CaTe in P63/mmc, +1.5% uniaxial strain along [1-100] | PBEsol (remark: without LO-TO splitting) | highest Γ-point phonon frequency: 250 cm⁻¹